[HSE06 hybrid DFT] Ba2Pd6SiAs (#166), neutral Ba vacancy (V_{Ba}), 30-atom cell, from the pure elements (remark: doubtful: it includes the strain energy of another functional's geometry): defect formation energy = 3.4 eV
[r2SCAN meta-GGA] HgZn2SeTe2 (P3m1), neutral Cu interstitial, 36-atom cell, from the pure elements (remark: doubtful): defect formation energy = 1.5 eV
[HSE06 hybrid DFT] AlB2N2P(100) surface (#119), 7.4 Å film: theoretical direct gap Eg,dir = 1.720 eV
[r2SCAN meta-GGA] Al2S3 (C2/m), neutral Al-on-S antisite (site 3 of 3), 60-atom cell: net spin magnetization integrated over the cell = 1 μB, largest local spin magnetic moment μ_spin = 0.164 μB
[r2SCAN meta-GGA] Sr4N2HBr (#166), C-for-N substitution (C_{N}), 1 in 8: unit-cell edge length a = 3.902 Å, cell length c = 40.83 Å, ⟨dNN⟩ (dopant site, 6-fold coordination) = 2.675 Å, per-atom volume change ΔV/V0 = 1.306 %
[DFT (PBEsol)] Ca2Al2SiGeO8F2 (C2): total (electronic + ionic) dielectric constant = 10
[r2SCAN meta-GGA] LaZrCu(001) surface (#63), 9.9 Å film: theoretical band-gap energy = 0.0 eV
[r2SCAN+rVV10] Ni2AuIn2(100) surface (#127), 3.4 Å film: E_surf = 1.6 J m-2
[vdW-DF3-opt2] Ge2Bi2Se5, sheet: theoretical largest gap near EF = 0.692 eV, theoretical energy separation between the highest filled and lowest empty states = 0.692 eV
[r2SCAN meta-GGA] Sc3Zn2Ga(110) surface (#123), 7.0 Å film: E_surf = 1.4 J m-2
[DFT-LDA] Y2AuZn (#123): density of electronic states g(E) within roughly 0.4 eV on either side of the Fermi level = 0.769 states/eV per atom
[DFT-LDA] Cu2ZnSiS3Te(010) surface (#8), 7.5 Å film: CBM depth below vacuum = 3.7 eV
[HSE06 hybrid DFT] AlB2-type HfB2 (#191): density of electronic states g(E) within roughly 0.4 eV on either side of the Fermi level = 0.082 states/eV per atom
[r2SCAN meta-GGA] Cu7In (Fm-3m), Li substituting for Cu (next to 10 Cu and 2 In), 1 in 28: density of electronic states g(E) within roughly 0.4 eV on either side of the Fermi level = 0.259 states/eV per atom
[HSE06 hybrid DFT] Ba3SrNb2O9 (#164), Cs-for-Ba substitution (Cs_{Ba}) (12-fold site), 1 in 9 (remark: doubtful: it includes the strain energy of another functional's geometry): substitutional energy = 5.8 eV
[DFT (PBEsol)] TaPtAl (#216), neutral Pt-on-Ta antisite defect (Pt_{Ta}), 24-atom cell, from the pure elements: defect formation energy = 2.4 eV
[r2SCAN+rVV10] NiTa2O6 (P42/mnm), Ru substituting for Ni, 1 in 4: theoretical largest gap near EF = 0.797 eV, theoretical energy separation between the highest filled and lowest empty states = 0.652 eV
[r2SCAN meta-GGA] MgYbGa4(11-20) surface (#187), 10.9 Å film: avg. NN distance rNN = 2.703 Å, height difference between the highest and lowest nuclei in the film = 9.182 Å, minimum distance between any two atoms = 2.584 Å
[HSE12s] BiSbSeTe2, Sn-for-Sb substitution (Sn_{Sb}) in a sheet, 1 in 7 (remark: doubtful): VBM depth below vacuum = 5.3 eV
[PBEsol+D3(BJ)] LiCNS(010) surface (#62), 5.4 Å film (remark: doubtful: the cells may differ in a second way, such as a distortion that only some of them made, so their differences needn't come from the stated change): CBM depth below vacuum = 2.4 eV
[DFT (PBEsol)] Cu2InSi(100) surface (#11), 7.9 Å film (remark: doubtful): density of electronic states g(E) within roughly 0.2 eV on either side of the Fermi level = 0.451 states/eV per atom
[r2SCAN+D4] RbLaS2(11-20) surface (#166), 8.5 Å film: VBM depth below vacuum = 4.5 eV
[HISS] Mn2NiO8 (#147), sheet, 2 layers: theoretical band-gap energy = 2.4 eV
[PBEsol+D3(BJ)] Ba2SrMg2As4 (#12) (remark: doubtful: it includes the strain energy of another functional's geometry): mixing enthalpy with respect to C2/m Ba3Mg2As4 and C2/m Sr3Mg2As4 = -12.68 meV atom⁻¹
[DFT (PBEsol)] Ta5NbN3 (#146), neutral Nb vacancy (V_{Nb}), 36-atom cell: density of electronic states g(E) within roughly 0.4 eV on either side of the Fermi level = 0.385 states/eV per atom
[r2SCAN meta-GGA] TiRh8(110) surface (#139), 5.7 Å film: vacuum work function = 4.7 eV
[HSE06 hybrid DFT] ordered Ge0.125Si0.875 (#166), As-for-Ge substitution (As_{Ge}), under +0.8% of biaxial strain in the (0001) plane ({111} on the underlying cubic axes), 1 in 4: density of electronic states g(E) within roughly 0.4 eV on either side of the Fermi level = 0.363 states/eV per atom
[TASK] Ta2Mo (P-3m1): density of electronic states g(E) within roughly 0.4 eV on either side of the Fermi level = 0.900 states/eV per atom
[r2SCAN meta-GGA] Zn6S3Se2Te (C222), neutral S vacancy (site 1 of 2), 24-atom cell, from the pure elements: defect formation energy = 4.0 eV
[DFT-LDA] In6Al2P5As3 (P1), Si substituting for Al (next to 2 As and 2 P), 1 in 4 (remark: doubtful: it includes the strain energy of another functional's geometry): substitutional energy = 1.6 eV
[PBEsol+D3(BJ)] PbCdBr2I2 (#12), sheet, 2 layers (remark: doubtful): hole effective mass (harmonic mean over directions) = 0.743 mₑ
[DFT-LDA] In3AsS2 (#71) (remark: doubtful: it includes the strain energy of another functional's geometry): E_form = -0.4 eV per atom